[r2SCAN] tetragonal Mo2N (dimolybdenum nitride) [I41/amd, no. 141], freestanding nanowire (growth direction [110], diameter 0.55 nm), 12 atoms per unit cell, composition Mo8N4 (remark: not checked against measurements; partly reconstructed from the ideal cut; magnetic here, unlike the bulk, perhaps spuriously): excess energy with respect to bulk at 0 K = 1.433 eV atom⁻¹, (E − E_bulk)/A at 0 K (A the nominal surface area) = 2.65 J/m2